Computed values

Calculations on stannite CZGeS with DFT-PBEsol yield a volume of 18 Å³ per atom.
With DFT-PBEsol, we obtain for Heusler MnFe<sub>2</sub>Ge (remark: not the ground state) a volume of 11 Å³ per atom.